Calculated properties

At the DFT-r2SCAN level, monoclinic Fe$_7$Hf$_2$ (space group C2/m, No. 12) shows a volume per atom of 13.7 Å3/atom.
According to r2SCAN+rVV10, orthorhombic InBa$_2$I (space group Cmcm, No. 63) has a volume per atom of 42.2 Å3/atom.